Calculated properties

rhombohedral ordered Cd0.6Zn0.4O (R-3m, no. 166) (+2% uniaxial strain along [0001]) was studied in PW91 (remark: doubtful), where its DOS near EF (about ±0.2 eV) equals 0.023 states/eV per atom.

tetragonal LaNi2Ge2 (I4/mmm, no. 139) was studied in AM05, where its DOS near EF (about ±0.2 eV) equals 0.800 states/eV per atom.

Within r2SCAN, cubic Ba2NaRuO6 (Fm-3m, no. 225) is found to have a DOS near EF (about ±0.2 eV) of 0.423 states/eV per atom, a spin polarisation in the vicinity of the Fermi level of 95.56 % and a largest local magnetic moment (spin contribution) of 0.543 Bohr magnetons.

Zr2HF (P-4m2) (at 6 GPa) was studied in PBEsol+SOC, where its DOS near EF (about ±0.2 eV) equals 0.436 states/eV per atom and its average vF equals 3.375 10⁵ m/s.

Within LDA (VWN), AuCuIn (P63/mmc) is found to have a DOS near EF (about ±0.2 eV) of 0.198 states/eV per atom.

Within PBEsol, tetragonal Nb2CN (P4/mmm, no. 123) (+4.5% shear strain between [001] and [110]) (remark: doubtful: the differences between the cells may be largely numerical noise or rounding) is found to have a DOS near EF (about ±0.2 eV) of 0.451 states/eV per atom.

Within PBEsol, trigonal TiAl2 (P-3m1, no. 164) is found to have a DOS near EF (about ±0.2 eV) of 0.928 states/eV per atom, an isotropically averaged Drude plasma energy of 5.441 eV, an unscreened plasma energy in the basal plane of 5.808 eV, a Drude ħω_p (c-axis component) of 4.618 eV, a directionally averaged resistivity–mean free path product of 7.752 10⁻¹⁶ Ω m² and an in-plane ρ0 × λ (⊥ c) of 6.958 10⁻¹⁶ Ω m².

Within PBE, delafossite CoPtO2 is found to have a DOS near EF (about ±0.2 eV) of 1.074 states/eV per atom and an average vF of 2.143 10⁵ m/s.

Within PBE, Li2Ag2Sn2Sb3As (Fmm2) (-0.8% biaxial strain in the (100) plane) is found to have a DOS near EF (about ±0.2 eV) of 0.167 states/eV per atom, a strain energy Es of 0.716 meV per atom and an average in-plane stress (σxx + σyy)/2 (tensile > 0) of -0.541 GPa.

Within revPBE+D3(BJ), rhombohedral ordered Sn0.3Si0.2Ge0.5 (R3m, no. 160) (+0.8% uniaxial strain along [0001]) is found to have a DOS near EF (about ±0.2 eV) of 0.063 states/eV per atom.

Pt3SSe5 (P3m1) (+2% biaxial strain in the (0001) plane) was studied in PBE+D3(BJ), where its DOS near EF (about ±0.2 eV) equals 0.225 states/eV per atom, its strain energy Es equals 8.818 meV per atom and its average in-plane stress (σxx + σyy)/2 (tensile > 0) equals 3.769 GPa.

Within LDA+SOC, a sheet of NbWS2Se2 is found to have a DOS near EF (about ±0.2 eV) of 0.510 states/eV per atom.